{"formula": "La₂RhSn₄", "sg": "Amm2", "case": "(110) facet, film 8.1 angstroms in thickness", "xc": "hybrid DFT (HSE06)", "computed band gap [eV]": 0.00}
{"formula": "IrCo₅", "sg": "P-62m", "xc": "DFT (r2SCAN)", "net magnetic moment [μB/atom]": 1.63}
{"formula": "W3MoSi8", "sg": "P4/mmm", "case": "Ti substituting for Mo, 1 in 4", "xc": "BEEF-vdW", "density of states within about 0.4 eV of the Fermi level [states/eV per atom]": 0.180}
{"formula": "GaBN2", "sg": "P3m1", "case": "(11-20) surface, 7.2 Å film", "xc": "AM05", "electron affinity [eV]": 2.96}
{"formula": "Ga2Mg3Bi3", "sg": "Fmmm", "xc": "DFT (r2SCAN)", "remark": "doubtful", "density of states within about 0.4 eV of the Fermi level [states/eV per atom]": 0.358}
{"formula": "Co6BSiGe", "sg": "P-6", "xc": "MGGAC", "density of states within about 0.4 eV of the Fermi level [states/eV per atom]": 0.652, "spin polarisation near the Fermi level [%]": -64.34, "largest spin moment on one atom [μB]": 1.350}
{"formula": "Hf₅Fe₄Ga", "sg": "P4/mmm", "xc": "DFT (r2SCAN)", "density of states within about 0.2 eV of the Fermi level [states/eV per atom]": 0.553, "largest spin moment on one atom [μB]": 1.336}
{"formula": "MgHgZn2Te4", "sg": "I-4", "case": "B substituting for Zn (site 1 of 2), 1 in 8", "xc": "PET-OMat-S+D3(BJ) (machine-learned potential)", "substitution energy [eV]": 2.50}
{"formula": "CuBiSeTe", "sg": "R-3m", "case": "free-standing 2D crystal, thickness 1 layer", "xc": "SevenNet-0+D3(BJ) (machine-learned potential)", "formation energy [eV/atom]": -0.15}
{"formula": "Y₂Mn₂Ga₂B", "sg": "C2/m", "xc": "r²SCAN+rVV10", "computed band gap [eV]": 0.00}
{"formula": "Hf₄TiC₅", "case": "slab cut parallel to the (100) plane, approximately 7 Å thick, {310} in cubic notation, with boron replacing the outermost carbon", "xc": "DFT-PBEsol", "mean distance to the nearest neighbour [Å]": 2.157, "height between the outermost atoms [Å]": 6.684, "distance from a replaced site to the nearest atom of the rest of the film [Å]": 2.282}
{"formula": "SrLaAgSTe₂", "sg": "Cmcm", "case": "(010) facet, film 14.4 angstroms in thickness", "xc": "DFT-PBEsol", "ionization energy [eV]": 3.70}
{"formula": "Ti5Cu", "sg": "Cmmm", "case": "(100) surface, 4.0 Å film", "xc": "DFT (r2SCAN)", "work function [eV]": 3.70}
{"formula": "Sr₂ZnGa₂", "sg": "C2/m", "xc": "DFT (r2SCAN)", "formation energy [eV/atom]": -0.43}
{"formula": "ScVAu₄", "sg": "P4/mmm", "xc": "PET-OMat-S (machine-learned potential)", "shear modulus (Hill average) [GPa]": 45.37, "Young's modulus (Hill average) [GPa]": 120.5, "elastic constant C11 [GPa]": 136.6, "elastic constant C12 [GPa]": 113.1, "elastic constant C13 [GPa]": 86.33, "elastic constant C33 [GPa]": 215.7}
{"formula": "ZrCuAl₂", "sg": "P4/mmm", "case": "neutral Cᵢ defect, 32-atom host supercell", "xc": "SG4", "density of states within about 0.4 eV of the Fermi level [states/eV per atom]": 0.363}